DFT results

Within TPSS, K3MnO4 (potassium hypomanganate) [No. 121] is found to have a magnetic moment per atom of 0.25 μB per atom.
Within rVV10, FeWS2Se2 [C2/m] is found to have a magnetic moment per atom of 0.34 μB per atom.
MgMn4S4Te [No. 119] was studied in DFT-PBEsol, where its magnetic moment per atom equals 1.91 μB per atom.
CrRuFeGa [No. 216] was studied in LAK, where its magnetic moment per atom equals 0.94 μB per atom.
Fe2RuNi2Cu [No. 5] (up-up-down spin configuration) was studied in DFT-PBEsol, where its magnetic moment per atom equals 0.26 μB per atom.
CsCrTe2 [No. 160] (at a pressure of 1.5 GPa) was studied in DFT-HSE06, where its magnetic moment per atom equals 0.75 μB per atom.
TiAu2 [No. 139] was studied in DFT-PBEsol, where its magnetic moment per atom equals 0.10 μB per atom.
Within DFT-r2SCAN, HfZrMn4 [No. 216] (ferromagnetic alignment) is found to have a magnetic moment per atom of 0.76 μB per atom.
Y2Mn3CoGa4 [No. 115] was studied in DFT-r2SCAN (remark: not the ground state), where its magnetic moment per atom equals 1.18 μB per atom.
CrIrGa [P3m1] was studied in DFT-r2SCAN, where its magnetic moment per atom equals 1.06 μB per atom.
Within DFT-r2SCAN, MnFe2Pt2Pd5 [No. 123] is found to have a magnetic moment per atom of 1.24 μB per atom.
GdCdAsO [No. 129] (biaxial ε∥ = -0.8%, (001) plane) was studied in DFT-PBEsol, where its magnetic moment per atom equals 1.75 μB per atom.
Within WC, MnAlSn [No. 129] (ferromagnetic alignment) is found to have a magnetic moment per atom of 0.62 μB per atom.
Within rVV10, Cu2RhBr6 [R-3] (on the lattice of Cu2RhCl6) is found to have a magnetic moment per atom of 0.11 μB per atom.
Within rVV10, C14H12CoN2O10 [No. 2] (at a pressure of 2 GPa) is found to have a magnetic moment per atom of 0.08 μB per atom.
Within DFT-HSE06, Mn2Co3Au3 [No. 47] (at the lattice parameters of Mn2Pd3Au3) (remark: doubtful: the cell isn't fully relaxed) is found to have a magnetic moment per atom of 1.86 μB per atom.
Within DFT-PBEsol, VCrPt6 [P4/mmm] (+0.75% biaxial strain in the (001) plane) is found to have a magnetic moment per atom of 0.49 μB per atom.
Within DFT-r2SCAN, Fe13Ga3 [No. 38] is found to have a magnetic moment per atom of 2.11 μB per atom.
MgRhF6 [No. 147] was studied in DFT-r2SCAN, where its magnetic moment per atom equals 0.12 μB per atom.
In2Ga2ZnCuO8 [No. 6] (+2% uniaxial deformation along [010], cell otherwise fixed) was studied in DFT-r2SCAN, where its magnetic moment per atom equals 0.07 μB per atom.
Mn7Ga2O6 [No. 12] was studied in optPBE-vdW, where its magnetic moment per atom equals 1.66 μB per atom.
Rh5Ni2 [No. 139] (at a pressure of 4 GPa) was studied in DFT-PBEsol, where its magnetic moment per atom equals 0.07 μB per atom.
Within DFT-r2SCAN, ScCo2 [Fd-3m] (spins ferromagnetic) is found to have a magnetic moment per atom of 0.65 μB per atom.
ReTe2Cl12 [No. 2] (uniaxially strained by -2.4% along [001]) was studied in rev-vdW-DF2, where its magnetic moment per atom equals 0.20 μB per atom.